Computed values

Task: estimate the DFT (PBEsol) result for Ti3SiO in Pm-3m.
Answer: formation energy from the elements -1.35 eV per atom

Q: What does r2SCAN meta-GGA give for InAl5P2Bi4 in Cm?
A: The formation energy from the elements is -0.13 eV per atom.

Q: What does SevenNet-0 (machine-learned potential) give for Hf2Ti2BiSb in I4mm?
A: The formation energy from the elements is -0.38 eV per atom.

Q: What does DFT (PBEsol) give for SrH2F4 in Fddd?
A: The formation energy from the elements is -2.71 eV per atom.

As measured, WOCl2 (phase not stated) has a formation enthalpy of -1.68 eV/atom (298 K).
Task: estimate the DFT-LDA result for WOCl2 in C2/m (remark: doubtful: it includes the strain energy of another functional's geometry).
Answer: formation energy from the elements -1.70 eV per atom

Q: What does vdW-DF2 give for Cd3SeTe2 in C2/c (remark: doubtful: it includes the strain energy of another functional's geometry)?
A: The formation energy from the elements is -0.29 eV per atom.

Task: estimate the r2SCAN+rVV10 result for NTe in Cmcm (initial space group P21/c) (remark: doubtful: two programs disagree under rev-vdW-DF2).
Answer: formation energy from the elements 0.81 eV per atom

Q: What does WC give for Hg3PbTe4 in P-43m?
A: The formation energy from the elements is -0.11 eV per atom.

Q: What does HSE06 hybrid DFT give for ordered Hf0.5Zr0.5Cr2 in P-3m1?
A: The formation energy from the elements is 0.75 eV per atom.

Task: estimate the DFT-LDA result for Ca2Ge4Se3S3 in P2/m.
Answer: formation energy from the elements -0.87 eV per atom

Q: What does DFT-LDA give for Sr2Ca3Ni2 in C2/m?
A: The formation energy from the elements is 0.00 eV per atom.

Task: estimate the PET-MAD-S 1.6 (machine-learned potential) result for K6Na6BiP3 in Cm.
Answer: formation energy from the elements -0.43 eV per atom